compound; system; theory; remark; result
amorphous TiSi2O6; reaction Ti-O + H2O → Ti-OH + H-O of one molecule with one Ti-O bond, at one 2.18 Å bond picked for a low transition state and for a low product, with the attacked Ti bonded to 6 O, and the leaving O to 3 Ti at angles of 92° and 98° to the bond; PBE0-D3(BJ) on r2SCAN+rVV10 geometries; "not checked against measurements; a learned potential made the glass; other bonds change too; the search is unsure in glasses with a metal"; energy of the molecule beside the bond before it reacts (relative to the free gas and the empty glass) -0.99 eV
the gas-phase dissociative ionization e⁻ + SiCl2BrI → SiCl2I + Br⁺ + 2 e⁻; -; PBE0-D3(BJ)//ωB97X-D3(BJ); not checked against measurements; thermochemical threshold energy at 0 K 15.47 eV